Calculated properties

Compound; Space group; System; Functional; Remark; Result
the gas-phase dissociation YCl3(OMe2) → YCl3 + Me2O; -; -; CCSD(T)//ωB97X-D3(BJ); not checked against measurements; D_0 1.50 eV
prereaction complex for the insertion WOCl4(g) + SiHCl(g) → WO(SiHCl2)Cl3(g); -; spin-zero state; ωB97M-V//ωB97X-D3(BJ); not checked against measurements; H_rel (298 K, separated reactants as zero) -68.1 kJ/mol
α-Al2O3; No. 167; Zr_Al–N_O pair, charge -1, spin 1/2, about C1 symmetry, nucleus: Al with 6 O at 1.84 to 2.00 Å, 3.47 Å from the atom with the most spin; DD-PBE0 on HSE06 geometries; -; "aluminum-27 nuclear quadrupole coupling eQV_zz/h -6.90 MHz; local spin population from Voronoi analysis 0.005 electrons"
VN; P-6m2; Cr migration by the vacancy mechanism, on V's site, paired with a vacancy of V; PBEsol on r²SCAN geometries; the same calculation in r2SCAN missed its lab check; activation energy of diffusion at a fixed vacancy concentration 2.86 eV
Co; Fm-3m; F-O pair (F off-centre on a vacant Co site and interstitial O), 108-site supercell; r²SCAN; -; distance between the fluorine and oxygen atoms in the most energetically favorable arrangement found 2.43 Å
single V atom on freestanding 1T-PtS2 monolayer with one S vacancy in the top S layer; -; -; r²SCAN+rVV10; this method missed its lab check; "transition-state energy for penetration relative to the free atom -3.25 eV; saddle-point energy for V permeation through the sheet, relative to bulk V 1.66 eV"
one oxygen atom introduced into the amorphous Cu50Ta50 structure; -; over-cell mean, most stable site occupation 0.5 in equilibrium with triplet O2 treated as an ideal gas; r²SCAN; "not checked against measurements; the glass itself settled at a site, which makes this unsure; a most stable site has a host atom moved to another place, and a lower one may have been missed; a learned potential made the glass"; "base-10 logarithm of the gas pressure in bar at 25 °C -131.3; base-10 logarithm of the gas pressure in bar at 100 °C -103.0; base-10 logarithm of the gas pressure in bar at 400 °C -52.9"
amorphous InGaZnO_x (In/Ga/Zn molar ratio 3/2/1); -; O atom (bonded to 2 In and 1 Zn at 1.88 to 2.07 Å), quenched sample no. 4, free of defects; r²SCAN with semicore states; "such values missed their lab check; a learned potential made the glass"; ¹⁷O C_Q 6.02 MHz
baddeleyite-type HfO2; -; Cu_i–Ca_Hf pair, spin-1/2 center with charge 0 and roughly C1 symmetry; HSE; -; "total spin population on the Ca atoms 0.00 electrons; total spin population on the Cu atoms 0.65 electrons; total spin population on the Hf atoms 0.00 electrons; total spin population on the O atoms 0.35 electrons"
thermal ALD of NiSi on Ni/Si-terminated NiSi(010) (axes b < a < c) from Ni(CH2CHCH2)Cp, then SiH2Cl2; -; doses: 10 Pa for 2 s then 100 Pa for 10 s, with 5 s purges; a mean-field microkinetic model on rev-vdW-DF2 (worse than guessing on published processes); "this model missed its lab check; growth from the precursor alone may be false; the precursor already loosens a ligand as it lands; the model has no sink for the precursor's carbon, so any that stays limits growth; some by-products' volatility is assumed; saturation is unsure, as dense layers rebuild the surface; self-limited growth, off the film's composition, with solid C favoured; not yet steady"; "net Ni GPC at 300 °C 0.22 atoms/nm²; net Si GPC at 300 °C 0.43 atoms/nm²"
Cl-doped 2H-MoSe2 (P63/mmc) with 1% of Se sites substituted (3.2×10²⁰ cm⁻³); -; layered bulk, q = 0 dopants in a periodic supercell, cell fixed at the host r2SCAN+rVV10 lattice, dopant site 3m, spin-orbit coupling not included; TASK on r²SCAN+rVV10 geometries; "not checked against measurements; another form is close in energy, and other methods may prefer it; its carriers are neither clearly free nor bound; the conduction band edge is ill-defined"; "doping-induced shift of the lowest sublevel of the split conduction band edge (majority spin) -0.112 eV; spectral weight (lowest level of the split CB edge, majority spin) 38 %; shift of the second-lowest majority-spin component of the split CBM relative to the undoped CBM 0.007 eV; second-lowest split CB-edge level spectral weight, majority spin 48 %; doping-induced shift of the third-lowest level into which the conduction band edge splits, majority spin 0.105 eV; majority-spin spectral weight of the third-lowest split conduction-band-edge level 11 %"
bottom Mo(110) / wurtzite Al0.67Sc0.33N (0001) / top W(110) capacitor at short circuit; -; 8 cation planes thick, ordered alloy with zigzag chains of the rarer cation, bcc Mo and bcc W strained to fit the film, abrupt single-domain model, polarized away from the top interface; r²SCAN+rVV10; not checked against measurements; out-of-plane electric field in the film (negative when opposite to the polarization) 2.6 MV/cm
PtAl; P213; free-standing 1.22 nm thick (100) film, 10 atomic layers, both faces Al/Pt-terminated and cut 0.92 Å above the next Al/Pt layer, with 4.2 F atoms/nm² adsorbed in an ordered layer on the top face, 300 K, current along the more conductive in-plane <100> axis; RPBE on rescaled r²SCAN geometries; not checked against measurements; "ballistic conductance per unit width 4.30 G₀/nm; ballistic conductance per unit area 0.270 ×10¹⁵ S/m²; conductance per unit cross section relative to bulk in the ballistic limit 1.16; conductivity normalised by its bulk value at the same constant τ 1.10; ballistic conductance normalized to the clean-film value in the same crystallographic direction 0.843"
wz-GaN:Zn,W with 37.5% Zn and 12.5% W as percentages of all cation sites; -; zero stress, single Ga24Zn18W6N48 SQS, homogeneous polarization switching via the nonpolar h-BN-like phase; GGA-PBEsol; "not checked against measurements; a structure has almost no gap, so the k-mesh may be too coarse; an electronic state is unsure"; "transition-state energy for polarization switching, relative to the initial polar state 199.7 meV per formula unit; energy of the polarization-reversed state with respect to the starting state, for a fixed dopant arrangement 8.5 meV per formula unit"
tantalum aluminum carbide (Ta2AlC); No. 194; point defect Mg_Ta; optB86b-vdW on r²SCAN geometries; not checked against measurements; defect formation energy of dissolved Mg, chemical potentials fixed by bulk Mg and bulk Ta 1.54 eV
atomic B adsorbed on Rh(211) precovered with 10.3 B per nm²; -; 1.07 nm² cell; optB88-vdW//rev-vdW-DF2; the same calculation in rev-vdW-DF2 missed its lab check on clean surfaces; "formation energy (reference species: BH3(g), H2(g)) -1.10 eV; ΔE_ads relative to the clean surface (positive = weaker adsorption) 0.81 eV"
H2 adsorbed on ethylbenzene-precovered Mo(321) (1.8 PhEt/nm²); -; 1.67 nm² cell, PhEt: ethylbenzene; r²SCAN+rVV10//rev-vdW-DF2; "the same calculation in rev-vdW-DF2 missed its lab check on clean surfaces; it may split as it lands"; surface binding energy of the adsorbate, Eb (negative if bound) -0.42 eV
intermetallic TiAl3; No. 139; V_Al–S complex, most favorable of the nonequivalent Al sites, S surrounded by 4 Ti and 8 Al atoms; RPBE on rescaled r²SCAN geometries; not checked against measurements; "vacancy trapping energy of interstitial sulfur neglecting zero-point energy (positive when trapping is favorable) 4.16 eV; zero-point-corrected vacancy binding energy E_bind of interstitial S (ZPE from r2SCAN, positive when binding is favorable) 4.19 eV"
conversion of adsorbed Hf(NH2)I3 and adsorbed hydrogen into adsorbed Hf(NH2)I2 and adsorbed HI on Hf/N-terminated HfN(100); -; -; rev-vdW-DF2; "freeing the products takes more than this barrier; a reactant or product has no intact minimum"; "TS Hf···I distance (bond cleavage) 3.76 Å; d(I–H) at the transition state for the incipient bond 1.94 Å; TS imaginary mode frequency with a frozen slab (absolute value) 278 cm-1; q_Bader(ads) at the TS -0.95 e; change in forward activation energy on including zero-point energy -0.08 eV"
fluorinated MgO(111), with 13.1 F per nm²; -; reaction Mg(CH3)* + F* → Mg vacancy + MgF(CH3)(g) at a top Mg atom (originally bonded to 3 O and 3 F), A = 1.22 nm² per surface cell; rev-vdW-DF2//r²SCAN+rVV10; not checked against measurements; E_des of the etch product 5.17 eV
wurtzite AlN; No. 186; S_N–Ge_Al pair, energetically preferred configuration in each charge state; r²SCAN; "the pair may not be bound; not checked against measurements"; "lowest principal elastic dipole moment at charge +2 and EF = Ev (positive sign: defect expands the lattice) 11.2 eV; middle principal elastic dipole moment at charge +2, Fermi level at VBM (sign convention: positive expands the crystal) 11.5 eV; P1 in the +2 charge state for EF = Ev (elastic dipole principal values ordered P1 ≥ P2 ≥ P3, positive for dilatation of the crystal) 28.6 eV"
encounter complex of Co(acac)2 and CH3CH(CH3)OH prior to gas-phase protonolysis of an acac ligand, forming Co(CH3CH(CH3)O)(acac) + Hacac; -; "quartet; Hacac: acetylacetone (enol), acac: acetylacetonate"; PBE0-D3(BJ)//ωB97X-D3(BJ); not checked against measurements; H_rel (298 K, separated reactants as zero) -26.6 kJ/mol
amorphous ternary oxide containing gallium and zinc in a mole ratio of 1 to 5; -; "O atom (bonded to 4 Zn; 3.57 Å from the defect) at an O vacancy (charge +2; the missing O was bonded to 1 Ga and 3 Zn; nearest metals Zn at 2.3 Å, Zn at 2.4 Å, Zn at 2.5 Å, Ga at 3.1 Å and Zn at 3.4 Å)"; r²SCAN; "not checked against measurements; a learned potential made the glass; includes a lasting rearrangement of the glass; without the cell's charged background, about 0.2 eV higher per unit of positive charge; with the core hole its sign may differ"; "initial-state oxygen 1s core-electron binding energy minus its mean value in the film without defects 0.36 eV; change in the atom's initial-state O 1s binding energy on introducing the defect 0.29 eV"
INT2 on the aqueous-phase pathway for Si–N bond breaking by H3PO4 in the Si(NH2)2(OH)-NHSiH3 cluster model of silicon nitride; -; "1 further explicit water, etchant at 1 mol/L, associative path; at this point: adduct"; ωB97M-V/SMD//B3LYP-D4; -; "Wiberg bond index of the Si–N bond to the leaving group 0.78; charge of the central Si in Knizia's intrinsic atomic orbital scheme 1.76 e; q_IAO(leaving N) -1.18 e"
the reaction Ir(MeCp)(cod)* → Ir(cyclo[CCH2CH2CHCHCH2CH2CH])(MeCp)* + H* on Ir(211) precovered with 7.7 NH per nm²; -; 1.82 nm² cell, cod: 1,5-cyclooctadiene; r²SCAN+rVV10//rev-vdW-DF2; "the same calculation in rev-vdW-DF2 missed its lab check on clean surfaces' barriers; DFT didn't follow the whole path; it binds differently on the clean surface"; coverage-induced shift of the transition-state energy from its clean-surface value, both relative to the gas phase 3.90 eV
(C_O + H) near the a-SiO2/a-InGaZnO4 interface (model 2); -; at a depth of 3.4 Å in amorphous InGaZnO4 from interface 2; TASK; "one site in one model; a metastable level in HSE06; the same calculation in HSE06 missed its lab check"; (0/-1) charge transition level above the VBM of amorphous InGaZnO4 1.13 eV
the reaction CH3CH2OH* → CH3CH2O* + H* on Ru(0001) precovered with 2.5 acac per nm²; -; 1.59 nm² cell, acac: acetylacetonate; rev-vdW-DF2; the barrier may be too high, as the path starts above the reactants' lowest state; "TS O···H distance (bond cleavage) 1.36 Å; TS imaginary mode frequency with a frozen slab (absolute value) 1167 cm-1; q_Bader(ads) at the TS -0.34 e; change in forward activation energy on including zero-point energy -0.23 eV"
amorphous InGaZnO_x (In/Ga/Zn molar ratio 3/1/1); -; "In atom (neighbours O at 2.11, 2.16, 2.17, 2.17, 2.22 and 2.35 Å; nearest metal Zn at 2.95 Å; 3.39 Å from the defect) at an O vacancy with one H 2.4 Å away (charge 0; as H on metal; the missing O was bonded to 3 In and 1 Ga; the metals nearest to the vacant site are Ga at 1.6 Å, In at 2.3 Å, In at 2.5 Å, In at 3.6 Å and Ga at 3.8 Å)"; HSE06 on r²SCAN geometries; "a learned potential made the glass; it may ionize in a larger cell; this form is never the stable one in HSE06"; "s-orbital spin population in the atom's PAW sphere 0.004 electrons; α minus β p-electron population in the atom's PAW sphere 0.004 electrons; net spin of d character in the atom's projector augmented-wave sphere 0.002 electrons"
amorphous ternary oxide containing gallium and zinc in a mole ratio of 1 to 2; -; "O atom (bonded to 1 Ga and 3 Zn; 3.63 Å from the defect) at interstitial H (charge -1; as a hydroxyl; nearest metals Zn at 2.5 Å, Zn at 2.6 Å, Ga at 2.7 Å, Zn at 2.7 Å and Ga at 2.7 Å)"; LAK on r²SCAN geometries; "such values missed their lab check; a learned potential made the glass; metals trap two of the electrons, and in HSE06 such forms are almost never as stable as charge +1; includes a lasting rearrangement of the glass"; ¹⁷O C_Q 3.15 MHz
short-circuited Nb(111)/wurtzite AlN(0001)/Nb(111) capacitor; -; 8 cation layers, mismatch taken up by straining the bcc Nb, abrupt interfaces, no domain walls; PBEsol on r²SCAN+rVV10 geometries; "the same calculation in HSE06 missed its lab check; an electrode reconstructed"; "Schottky barrier for electrons ΦBn (P away from the contact) 2.02 eV; electron Schottky barrier height with polarization pointing toward the interface 2.21 eV; p-type SBH (polarization away from the interface) 2.20 eV; depth of the valence-band maximum below the electrode Fermi level (P toward the interface) 2.01 eV"
wurtzite GaN; -; point defect Ru_i, charge +1, spin 1/2, about Cs symmetry, nucleus: Ga with 4 N at 1.84 to 2.14 Å and 1 Ru at 2.28 Å, 2.28 Å from the atom with the most spin, mean of 2 alike; r²SCAN on HSE06 geometries; "this charge is never the stable one; the isotropic part lacks core polarization; in a test radical the isotropic part was over 25% off the all-electron value"; "⁶⁹Ga isotropic hyperfine coupling 1.77 MHz; axial hyperfine coupling constant b of ⁶⁹Ga (with A∥ = a + 2b) 3.01 MHz"
a-HfAl2O5; -; one N2 molecule, at one cell's bottleneck, in a ring of 4 Al, 2 Hf and 6 O atoms, centred 1.58 Å from the nearest atom of the undisturbed glass, closest contact N to O 2.06 Å; rev-vdW-DF2 on r²SCAN+rVV10 geometries; "not checked against measurements; a learned potential made the glass; bonds of the glass change; for the intact gas, which may also react with the glass; the gas is partly an ion, which semilocal DFT favours; one of the path's saddles is unconfirmed, so the barrier may be too low; a lower path may be missing"; "ETS − E_gas for permeation (TS: highest point of the easiest path through the glass, gas: free-gas reference state) 5.59 eV; diffusion activation energy ED (maximum along the most favourable pathway through the glass, measured from the most stable site) 3.64 eV"